Relaxed structures from a DFT study of these cases:
- tricarbonyl(1,3-cyclohexadiene)ruthenium adsorbed on a full inhibitor layer of pyridine (bound by pyridine → C5H4N* + ½ H2; 4.7 per nm²) on bare Cu(111)
- the reaction [C5H4N]* + Ru(chd)(CO)3 → [C5H4N]Ru(chd)(CO)2* + CO (Ru(chd)(CO)3 = tricarbonyl(1,3-cyclohexadiene)ruthenium) at a full inhibitor layer of pyridine (bound by pyridine → C5H4N* + ½ H2; 4.7 per nm²) on bare Cu(111)
- the reaction Ru(chd)(CO)3 → Ru(CO)3* + chd* (Ru(chd)(CO)3 = tricarbonyl(1,3-cyclohexadiene)ruthenium) at a full inhibitor layer of pyridine (bound by pyridine → C5H4N* + ½ H2; 4.7 per nm²) on bare Cu(111)
- tricarbonyl(1,3-cyclohexadiene)ruthenium adsorbed on a full inhibitor layer of pyridine (bound by pyridine → C5H4N* + ½ H2; 4.7 per nm²), less one molecule per cell, on bare Cu(111)
- the reaction Ru(chd)(CO)3 → Ru(chd)(CO)2* + CO* (Ru(chd)(CO)3 = tricarbonyl(1,3-cyclohexadiene)ruthenium) at a full inhibitor layer of pyridine (bound by pyridine → C5H4N* + ½ H2; 4.7 per nm²), less one molecule per cell, on bare Cu(111)
- the reaction Ru(chd)(CO)3 → Ru(CO)3* + chd* (Ru(chd)(CO)3 = tricarbonyl(1,3-cyclohexadiene)ruthenium) at a full inhibitor layer of pyridine (bound by pyridine → C5H4N* + ½ H2; 4.7 per nm²), less one molecule per cell, on bare Cu(111)
- the reaction [C5H4N]* + Ru(chd)(CO)3 → [C5H4N]Ru(chd)(CO)2* + CO (Ru(chd)(CO)3 = tricarbonyl(1,3-cyclohexadiene)ruthenium) at a full inhibitor layer of pyridine (bound by pyridine → C5H4N* + ½ H2; 4.7 per nm²), less one molecule per cell, on bare Cu(111)

They can include metastable forms and reference structures, such as a clean host or a free molecule. Learned potentials proposed many of the starting structures, and made any amorphous part.

A slab (C39Cu108H32N6O3Ru), relaxed in r2SCAN+rVV10 with the first 54 atoms held:
189
Lattice="13.0813 0 0 -6.5407 11.3288 0 0 0 27.5" pbc="T T F"
Cu 2.907 0 6
Cu 7.267 0 6
Cu 11.628 0 6
Cu 0.727 1.259 6
Cu 5.087 1.259 6
Cu 9.448 1.259 6
Cu -1.454 2.518 6
Cu 2.907 2.518 6
Cu 7.267 2.518 6
Cu 0.727 3.776 6
Cu 5.087 3.776 6
Cu 9.448 3.776 6
Cu -1.454 5.035 6
Cu 2.907 5.035 6
Cu 7.267 5.035 6
Cu -3.634 6.294 6
Cu 0.727 6.294 6
Cu 5.087 6.294 6
Cu -1.454 7.553 6
Cu 2.907 7.553 6
Cu 7.267 7.553 6
Cu -3.634 8.811 6
Cu 0.727 8.811 6
Cu 5.087 8.811 6
Cu -5.814 10.07 6
Cu -1.453 10.07 6
Cu 2.907 10.07 6
Cu 1.454 0 8.055
Cu 5.814 0 8.055
Cu 10.174 0 8.055
Cu -0.727 1.259 8.055
Cu 3.634 1.259 8.055
Cu 7.994 1.259 8.055
Cu 1.454 2.518 8.055
Cu 5.814 2.518 8.055
Cu 10.174 2.518 8.055
Cu -0.727 3.776 8.055
Cu 3.634 3.776 8.055
Cu 7.994 3.776 8.055
Cu -2.907 5.035 8.055
Cu 1.454 5.035 8.055
Cu 5.814 5.035 8.055
Cu -0.727 6.294 8.055
Cu 3.634 6.294 8.055
Cu 7.994 6.294 8.055
Cu -2.907 7.553 8.055
Cu 1.454 7.553 8.055
Cu 5.814 7.553 8.055
Cu -5.087 8.811 8.055
Cu -0.727 8.811 8.055
Cu 3.634 8.811 8.055
Cu -2.907 10.07 8.055
Cu 1.454 10.07 8.055
Cu 5.814 10.07 8.055
Cu 6.53 1.24 10.032
Cu -2.173 3.766 10.043
Cu 4.36 5.04 10.039
Cu 8.699 0.013 10.129
Cu 2.164 1.239 10.14
Cu -0.027 2.502 10.136
Cu 4.353 2.506 10.094
Cu 8.745 2.503 10.09
Cu 2.198 3.75 10.113
Cu 6.537 3.791 10.093
Cu 0.014 5.027 10.074
Cu 8.731 5.029 10.113
Cu -2.186 6.303 10.061
Cu 2.163 6.265 10.11
Cu 6.557 6.283 10.089
Cu 8.691 7.547 10.097
Cu 4.353 7.56 10.082
Cu -2.177 8.807 10.138
Cu 2.138 8.795 10.097
Cu -4.382 10.041 10.098
Cu 4.35 10.057 10.097
Cu -2.213 11.302 10.141
Cu 6.523 11.323 10.145
Cu 10.893 1.235 10.156
Cu -0.026 7.538 10.178
Cu 6.522 8.822 10.174
Cu -0.017 10.043 10.163
Cu 7.263 2.524 12.007
Cu -1.422 5.051 12.027
Cu 5.119 6.31 12.044
Cu 5.12 1.29 12.072
Cu 0.75 3.79 12.088
Cu 9.515 3.809 12.115
Cu 5.13 3.85 12.094
Cu 3.017 5.065 12.147
Cu -3.591 6.29 12.12
Cu 2.891 7.537 12.089
Cu -3.635 8.725 12.149
Cu 2.812 10.053 12.073
Cu 7.196 0.041 12.162
Cu 9.361 1.189 12.22
Cu 0.614 1.369 12.182
Cu 2.916 2.408 12.161
Cu 11.563 2.58 12.2
Cu 7.341 4.964 12.177
Cu 0.774 6.259 12.206
Cu 7.228 7.565 12.198
Cu 5.013 8.74 12.176
Cu -1.5 9.977 12.245
Cu -5.777 10.071 12.241
Cu -3.678 11.22 12.191
Cu 5.039 11.286 12.2
Cu -1.412 7.491 12.331
Cu 0.726 8.738 12.307
C -2.823 7.409 13.625
C 5.928 0.625 13.773
C 10.273 3.025 13.823
C 3.983 4.253 13.763
C -4.886 11.056 13.885
N 3.507 2.986 13.973
C 0.919 5.436 13.959
C 7.143 6.879 14.012
N 4.545 9.222 14.046
C 4.814 10.556 14
N 1.025 0.934 14.058
N 9.511 1.914 14.074
N 7.437 5.549 14.063
N -1.244 10.776 14.063
C 1.289 8.903 14.24
O 1.004 4.278 14.272
H 6.742 2.418 14.604
H -1.79 4.681 14.727
H 4.856 5.958 14.719
O 1.704 9.909 14.704
C 6.284 1.463 14.833
Ru 0.501 7.172 14.77
O -3.096 7.392 14.775
C 10.716 3.782 14.919
C 4.398 4.993 14.879
H -4.071 9.374 14.934
C -4.538 10.341 15.04
H 4 7.553 15.114
H 11.613 0.967 15.208
C 3.468 2.462 15.193
H 7.928 3.88 15.16
C 7.671 4.929 15.221
C 7.034 7.568 15.223
C 4.292 8.592 15.194
H 6.802 8.622 15.204
C 4.877 11.237 15.217
C 0.779 1.433 15.266
H 3.225 1.413 15.256
C 9.185 1.554 15.315
H 0.299 2.403 15.294
C -1.517 10.43 15.313
H 8.616 0.642 15.412
H -1.99 9.467 15.444
C 6.018 1.103 16.146
H -0.366 4.745 16.103
C 10.386 3.408 16.217
C 4.251 4.492 16.164
C 3.769 3.201 16.328
C -4.807 10.845 16.308
C 1.121 0.753 16.43
C 9.593 2.287 16.422
C 7.596 5.584 16.439
C -0.225 5.779 16.391
C 7.256 6.931 16.434
C 4.387 9.231 16.418
C 4.7 10.58 16.424
C -1.177 11.237 16.395
H 1.956 5.469 16.478
C 1.132 6.165 16.57
H 0.296 9.398 16.599
H -2.282 6.259 16.681
C 1.334 7.555 16.709
C 0.139 8.33 16.659
H 2.317 7.996 16.756
H 6.301 1.763 16.96
H 4.54 5.093 17.021
H 10.725 3.998 17.06
C -1.332 6.391 17.202
H -1.95 8.462 17.174
H -4.535 10.27 17.189
H 3.675 2.744 17.306
H 4.228 8.68 17.337
H 0.9 1.193 17.395
H 9.312 1.96 17.416
H 7.8 5.043 17.356
H 7.176 7.485 17.365
C -1.067 7.878 17.444
H -1.418 10.917 17.402
H 4.787 11.123 17.36
H -1.42 5.853 18.159
H -0.89 8.071 18.512
